1. Pr4RuHg in F-43m: r2SCAN+rVV10 particle elongation (Gibbs–Wulff construction) 1, particle flatness (Wulff model) 1, area-averaged γ of the equilibrium crystal shape (ECS) 1.14 J/m2, energy of formation of a 5 nm nanocrystal -0.080 eV per atom, sphericity of the Wulff shape 0.98, area fraction of {100} facets in the Wulff shape 7.4 %
2. ZrTl₂Ge₃O₉ in P6₃/m: hybrid DFT (HSE06) magnetic moment 0.00 μ_B/atom
3. sodium sulphite in P-3: DFT (r2SCAN) single-particle level of the hole polaron measured from the VBM 3.11 eV, E_ST(h⁺) 1.31 eV
4. Ga₅CuSe₈ in C2: DFT (r2SCAN) compression modulus 46 GPa
5. ZnIn2SnO6 in R3: hybrid DFT (HSE06) n-type Fermi surface complexity factor N_v*K* from HSE06 1, smallest principal electron effective mass (HSE06) 0.22 m₀, maximum eigenvalue of the electron effective mass tensor at the HSE06 level 0.23 m₀, assured N_v*K* for electrons (HSE06) 1, assured conduction-band density of states effective mass at the HSE06 level 0.22 m₀, HSE06 minimum same-k energy spacing from the lowest conduction band to the next near the conduction band minimum (up to 5 eV) 4.21 eV
6. Mn2Al2Ge in C2/m, (201) surface: DFT (r2SCAN) work function 4.35 eV
7. TaMg₂N₃ in Cmc2₁: hybrid DFT (HSE06) calculated minimum direct energy gap 4.33 eV, calculated band gap in the presence of spin-orbit coupling 4.14 eV
8. Er₃Sb₂Se in Immm: DFT (r2SCAN) shear modulus G 46 GPa, Young's modulus (Y) 114 GPa